First-principles data

Crystal; Symmetry; System; Method; Remark; E_surf [J m⁻²]
MgScRhPt; F-43m; (110) surface, 8.9 Å film; MS-B86bl; doubtful: it includes the strain energy of another functional's geometry; 1.5
(11-20)-oriented rhombohedral Ge9C surface; R3m, no. 160; 5.8 Å film; r2SCAN meta-GGA; -; 0.8
(110)-oriented tetragonal Mo5Ta4 surface; I4/mmm, no. 139; 20.3 Å film; DFT (PBEsol); -; 2.9
Ti2Ru3Al; P4/mmm; (101) surface, 8.6 Å film; DFT-LDA; doubtful: it includes the strain energy of another functional's geometry; 3.2
(001)-oriented tetragonal W2Ti surface; I4/mmm, no. 139; 9.5 Å film; HSE12s; doubtful: it includes the strain energy of another functional's geometry; 4.9
(001)-oriented beta-OsP4 surface; -; 18.7 Å film; optB88-vdW; doubtful: it includes the strain energy of another functional's geometry; 1.9
(110)-oriented monoclinic La2NSeF surface; C2/m, no. 12; 15.1 Å film; HISS; doubtful: it includes the strain energy of another functional's geometry; 0.9
LaCo2Ga5; Immm; (010) surface, 10.2 Å film; SevenNet-l3i5 (machine-learned potential); -; 1.0
Y5CuGa4; P4/mmm; (110) surface, 9.8 Å film; PET-MAD-S 1.6 (machine-learned potential); -; 1.0
(100)-oriented tetragonal AlRh2Ti surface; I4/mmm, no. 139; 6.2 Å film; PET-MAD-S 1.6 (machine-learned potential); -; 2.1
(010)-oriented orthorhombic Mo3Nb2Ti surface; Cmm2, no. 35; 11.3 Å film; HSE06 hybrid DFT; doubtful: it includes the strain energy of another functional's geometry; 2.7
(11-20)-oriented rhombohedral NiPtBa2 surface; R3m, no. 160; 6.5 Å film; HSE06 hybrid DFT; doubtful: it includes the strain energy of another functional's geometry; 0.5